Simulation summary

r2SCAN meta-GGA run on Hg3Mg5 (P63/mcm, hexagonal) finished: shear modulus = 27 GPa, Young's modulus = 67 GPa
r2SCAN meta-GGA run on As2Ga2S2Sr3 (R-3m, rhombohedral) finished: shear modulus = 38 GPa, Young's modulus = 93 GPa
r2SCAN meta-GGA run on CuNbO3 (C2/m, monoclinic) finished: shear modulus = 23 GPa, Young's modulus = 65 GPa
r2SCAN meta-GGA run on N2NaNb (R3, rhombohedral) finished: shear modulus = 26 GPa, Young's modulus = 66 GPa
r2SCAN+U+rVV10 run on YAgP2S6 (Cc) finished: shear modulus = 13 GPa, Young's modulus = 33 GPa
r2SCAN meta-GGA run on Al4HfCSe6 (F-43m) finished: shear modulus = 34 GPa, Young's modulus = 88 GPa
r2SCAN meta-GGA run on AlGe3Pt3Ti2 (P3m1, trigonal) finished: shear modulus = 51 GPa, Young's modulus = 137 GPa
r2SCAN meta-GGA run on Rb2ZnO2 (Ibam) finished: shear modulus = 12 GPa, Young's modulus = 34 GPa
r2SCAN+rVV10 run on Al13AsP10S3 (P3) finished: shear modulus = 43 GPa, Young's modulus = 108 GPa
r2SCAN meta-GGA run on Fe2Ga4GeNi8Ti (P4/mmm, tetragonal) finished: shear modulus = 51 GPa, Young's modulus = 141 GPa
r2SCAN meta-GGA run on BaIrSc (P4/nmm, tetragonal) finished: shear modulus = 16 GPa, Young's modulus = 38 GPa
r2SCAN meta-GGA run on Mg3Ni2 (P4/mbm, tetragonal) finished: shear modulus = 30 GPa, Young's modulus = 79 GPa
r2SCAN meta-GGA run on La10N2Na8S17 (Cm, monoclinic) finished: shear modulus = 27 GPa, Young's modulus = 67 GPa
r2SCAN meta-GGA run on AsBiO4 (P21/m, monoclinic) finished: shear modulus = 31 GPa, Young's modulus = 76 GPa
r2SCAN meta-GGA run on Al4N5Sc (R3m, rhombohedral) finished: shear modulus = 115 GPa, Young's modulus = 288 GPa
r2SCAN+rVV10 run on Cl48GdLaPb7Th7 (P1, triclinic) finished: shear modulus = 12 GPa, Young's modulus = 31 GPa
r2SCAN+D4 run on As2Se3 (Pna21, orthorhombic) finished: shear modulus = 7 GPa, Young's modulus = 18 GPa; vs measured: As2Se3 (amorphous): shear modulus 6.87 GPa (glass, listed for glass transition range), Young's modulus 18.5 GPa
r2SCAN+U run on O20PdTi9 (I-4, tetragonal) finished: shear modulus = 63 GPa, Young's modulus = 171 GPa
r2SCAN+rVV10 run on LiCaAs (Pnma) finished: shear modulus = 38 GPa, Young's modulus = 90 GPa
r2SCAN meta-GGA run on La2OTe2 (Pnma, orthorhombic) finished: shear modulus = 18 GPa, Young's modulus = 49 GPa
r2SCAN+rVV10 run on Se3Si2Te4Zr2 (P-1, triclinic) finished: shear modulus = 9.8 GPa, Young's modulus = 25.6 GPa
r2SCAN+rVV10 run on CsLi2TlTiO4 (P1) finished: shear modulus = 19 GPa, Young's modulus = 49 GPa
r2SCAN meta-GGA run on K4Pd3Se2 (P-3m1, trigonal) finished: shear modulus = 14 GPa, Young's modulus = 35 GPa
r2SCAN+rVV10 run on BiIn3Se (P21/m, monoclinic) finished: shear modulus = 16 GPa, Young's modulus = 39 GPa